Within r2SCAN with spin-orbit coupling, In4Sb3As (P-43m) is found to have a r2SCAN+SOC band gap of 0.00 eV.
ZrSiSe (P4/nmm, no. 129) was studied in r2SCAN with spin-orbit coupling, where its r2SCAN+SOC band gap equals 0.00 eV.
Within r2SCAN with spin-orbit coupling, As3Se2S (P-3m1, no. 164) is found to have a r2SCAN+SOC band gap of 0.13 eV.
Within r2SCAN with spin-orbit coupling, BaSn3 (P63/mmc, no. 194) is found to have a r2SCAN+SOC band gap of 0.00 eV.
HfGeTe3 (Pnma) was studied in r2SCAN with spin-orbit coupling, where its r2SCAN+SOC band gap equals 0.15 eV.
Within r2SCAN with spin-orbit coupling, Al2SnTe (I-42d, no. 122) is found to have a r2SCAN+SOC band gap of 1.21 eV.
In4Bi3As (P-43m) was studied in r2SCAN with spin-orbit coupling, where its r2SCAN+SOC band gap equals 0.00 eV.
Within r2SCAN with spin-orbit coupling, ThH2I2 (R-3m, no. 166) is found to have a r2SCAN+SOC band gap of 2.30 eV.
Within r2SCAN with spin-orbit coupling, As3Te2S (P-3m1, no. 164) is found to have a r2SCAN+SOC band gap of 0.07 eV.
Within r2SCAN with spin-orbit coupling, Sc2CI2 (R-3m, no. 166) is found to have a r2SCAN+SOC band gap of 0.00 eV.
Hf2MoCr3 (R-3m, no. 166) was studied in r2SCAN with spin-orbit coupling, where its r2SCAN+SOC band gap equals 0.00 eV.